First-principles data

We ran r2SCAN+rVV10 on 6-atom Bi nanocluster on bare Si-Co-Si-terminated CoSi$_2$(111) (most stable cluster geometry obtained, surface reaction not included) (remark: this method missed its lab check; a larger cell may hold a lower, longer shape) and found that its −E$_{form}$ per atom of the adsorbed cluster, relative to isolated adatoms (positive = stable) is -0.31 eV, its detachment energy of one atom to an isolated adatom is 0.39 eV, its mean adsorption energy per atom relative to free atoms (positive = exothermic) is 3.49 eV, its reaction energy for dissociation into adsorbed fragments of 4 and 2 atoms is 0.18 eV and its reaction energy for dissociation into adsorbed fragments of 3 and 3 atoms is -0.40 eV.
We ran r2SCAN on r2SCAN+rVV10 geometries on the reaction Hf-O + HF → Hf-F + H-O of one molecule with one Hf-O bond in amorphous La2Hf2O7 (at one 2.27 Å bond picked for a low transition state, with the attacked Hf bonded to 6 O, and the leaving O to 2 Hf and 2 La at angles of 90°, 97° and 171° to the bond) (remark: the same calculation in r2SCAN+rVV10 missed its lab check on reaction energies; a learned potential made the glass; other bonds change too; the search is unsure in glasses with a metal; the molecule falls apart with no barrier; the attacked bond doesn't fully break) and found that its reaction energy ΔE referenced to the isolated molecule and the bare glass, negative if favorable is -1.47 eV.
We ran G0W0@ωB97X-D3(BJ)//ωB97X-D3(BJ) on gaseous Co(CO)2(NO)(thf) (name: dicarbonyl(nitrosyl)(tetrahydrofuran)cobalt) (remark: not checked against measurements; spin-contaminated) and found that its binding energy of occupied level 25, counted from the highest, with levels of like energy grouped is 16.4 eV, its binding energy of occupied level 26, counted from the highest, with levels of like energy grouped is 17.7 eV, its binding energy of occupied level 27, counted from the highest, with levels of like energy grouped is 17.8 eV, its binding energy of occupied level 28, counted from the highest, with levels of like energy grouped is 18.8 eV, its binding energy of occupied level 29, counted from the highest, with levels of like energy grouped is 19.0 eV and its binding energy of occupied level 30, counted from the highest, with levels of like energy grouped is 19.9 eV.
When the C$_{\mathrm{O}}$–Sn$_{\mathrm{Hf}}$ complex in m-hafnium oxide (O site type: 3 × Hf at mean 2.08 Å, spin polarization 1 μB at q = +3 and 0 μB at q = +2) is calculated with r2SCAN + one-dimensional multiphonon theory with HSE06 coupling (remark: it has rearranged away from the named sites; one charge is never the lowest (negative U); the host also self-traps holes; the repulsion is overstated; depends on where the coupling is taken; such values missed their lab check badly, and real capture can be far faster), the direct NMP hole capture cross section, 300 K, charge state +2 is 3.5e-22 cm².
When the surface reaction Al(CH$_3$)$_3$F_ads → Al(CH$_3$)$_2$F_ads + CH$_3$_ads over Pt(111) is calculated with rev-vdW-DF2 (remark: this method missed its lab check; a bond is so stretched that an adsorbate may be little more than its pieces), the forward activation barrier from the adsorbed reactant is 0.15 eV.
When an In atom (neighbours O at 2.16, 2.21, 2.23, 2.25 and 2.32 Å; H at 1.80 Å; nearest metal Zn at 2.98 Å; 1.8 Å from the defect) at interstitial H (charge -1; as H on metal; nearest metals In at 1.8 Å, In at 2.7 Å, Zn at 2.9 Å, In at 2.9 Å and Zn at 3.5 Å) in In-Zn-O in the amorphous phase (In:Zn at. ratio 1:1) is calculated with r2SCAN ΔSCF (remark: not checked against measurements; a learned potential made the glass; the structure isn't a minimum in HSE06; usually not the lowest form at this charge; without the cell's charged background, about 0.2 eV higher per unit of positive charge), the In 3d core-level binding energy shift relative to the In average in the defect-free film is -0.37 eV.
We ran r2SCAN+rVV10 with PBEsol's Born charges and ε∞ on a (110) superlattice of perovskite SrTiO3 and SrHfO3 (2 and 2 cation planes in turn, stress-free, space group Pc, pseudocubic axes a ≤ b, single domain at 0 K and fixed strain) (remark: this method missed its lab check; the cell is polar, so this may be a frozen ferroelectric's response; omits the quantum motion that keeps real SrTiO3 non-polar) and found that its Tr(ε$_{static}$)/3 is 46.9, its ε$_⊥$(ω = 0) normal to the layers is 58.1, its static dielectric constant along a is 55.9, its ε$_b$(0) is 55.9 and its c-axis static κ is 29.1.
We ran RPBE on interstitial He (He$_{\mathrm{i}}$) diffusion in Ni (nickel) (path: the lowest for long-range travel) (remark: this method missed its lab check) and found that its activation energy for migration under hydrostatic strain, volume change -1.5% is 0.111 eV, its activation energy for migration under hydrostatic strain, volume change +1.5% is 0.119 eV, its activation energy for migration in the most favorable orientation, (111) biaxial strain of -2% is 0.098 eV, its activation energy for migration in the most favorable orientation, uniaxially stressed along [100] to -1% strain is 0.113 eV and its activation energy for migration in the most favorable orientation, uniaxially stressed along [100] to +1% strain is 0.115 eV.
When the reaction Mn(Me2amd)2* → Mn vacancy + Mn(Me2amd)2(g) (Me2amd = N,N'-dimethylacetamidinate) at a top Mn atom (originally bonded to 5 Cl) on MnCl$_2$(10$\bar{1}$4) surface (1.58 nm² supercell) is calculated with rev-vdW-DF2//r2SCAN+rVV10 (remark: not checked against measurements), the ΔE$_{des}$ of the etch product is 2.40 eV.
We ran ωB97M-V/SMD//B3LYP-D4 on the aqueous cleavage of the Si-B bond of SiH2(OH)-BH3⁻ (a cluster model of boron-doped silicon) by acid hydrolysis with H3O⁺ (3 additional explicit water molecules, 1 M etchant, direct pathway without adduct formation) (remark: this method missed its lab check; the change with temperature is unreliable; probably too high, as the hydronium must stay beside the bond) and found that its free energy of activation ΔG$_{act}$ (80 °C, max. rise from reactants or any prior minimum) is 81.4 kJ/mol, its per-bond log10 TST rate (rate in s⁻¹) for 1 M etchant at T = 80 °C is 0.8, its free energy of activation ΔG$_{act}$ (160 °C, max. rise from reactants or any prior minimum) is 95.3 kJ/mol and its per-bond log10 TST rate (rate in s⁻¹) for 1 M etchant at T = 160 °C is 1.5.
We ran DD-r2SCAN on the N$_{\mathrm{O}}$–Li$_{\mathrm{i}}$ complex in low quartz (silica) (M$_{tot}$ = 1 μ_B at q = -1, M$_{tot}$ = 0 μ_B at q = -2, metastable state at q = -1) (remark: one charge is never the lowest (negative U); the pair isn't bound at some charges) and found that its offset ΔQ of the potential energy curve minima for charge states -1 and -2 is 10.74 amu^½ Å and its maximum ionic displacement between the -1 and -2 charge states is 1.23 Å.
When the N$_{\mathrm{O}}$–V$_{\mathrm{Zn}}$ complex in InGaZnO$_4$ (IGZO) in P2/m, monoclinic (cation-ordered cell, O site with 2 Ga + 2 Zn neighbours and average bond length 1.99 Å, M = 2 μB at charge +1, M = 1 μB at charge 0) is calculated with DD-r2SCAN + one-dimensional multiphonon theory with HSE06 coupling (remark: one charge is never the lowest (negative U); from an extrapolated curve; such values missed their lab check badly, and real capture can be far faster), the direct NMP hole capture cross section, 300 K, charge state 0 is 8.4e-22 cm².
We ran r2SCAN+rVV10 on an O atom (bonded to C; O-C 1.15 Å; one of 2 alike) of intact adsorbed dicobalt hexacarbonyl tert-butylacetylene on bare Rh(111) (coverage 1.01 per nm²) (remark: partly dissociated, with a bond stretched by over 18%; at best metastable, as a reacted form is lower) and found that its height along the surface normal, measured from the adsorbate-free slab's topmost heavy atom is 5.0 Å.
We ran PBEsol + Kubo-Greenwood on Ge randomly substituted for Ru in Ru (ruthenium) in P6$_3$/mmc, hexagonal (concentration of 12.0 per 100 host sites, no thermal vibrations, isotropic average) and found that its residual electrical resistivity is 77.4 μΩ-cm and its specific residual resistivity of the defects ρ$_0$/c is 6.5 μΩ cm per % of sites.
When the Ge$_{\mathrm{Y}}$–Zr$_{\mathrm{Y}}$ complex in cubic yttrium oxide (lowest-energy structure taken separately for each charge) is calculated with hybrid DFT (HSE06) (remark: not checked against measurements), the trace of the relaxation volume tensor for q = -2, E$_F$ at the VBM is 5.7 Å3, the relaxation volume for q = -2, E$_F$ at the CBM is -3.6 Å3, the min. slope of formation energy vs. (001) biaxial tensile strain across orientational variants of the defect, q = -2, E$_F$ = VBM is -113 meV/%, the largest (most positive) strain derivative of the formation energy among defect orientations, (001) biaxial tension, charge state -2, Fermi level at the valence band maximum is -10 meV/%, the dE_f/dε for uniaxial stress ∥ [110] (ε > 0 in tension, q = -2, E$_F$ = E$_{VBM}$, min. over orientations) is -54 meV/% and the max. dE_f/dε over orientations (uniaxial stress ∥ [110], tensile ε > 0, q = -2, E$_F$ = E$_{VBM}$) is 46 meV/%.
When Co on Zn's site in Zn4SeS3 in P-43m (an ordered alloy, with the pure elements as reservoirs) is calculated with rev-vdW-DF2 with HSE06 band edges (remark: not checked against measurements), the midgap formation energy is 1.60 eV and the favoured charge state with the Fermi energy at the middle of the band gap is 0.00 e.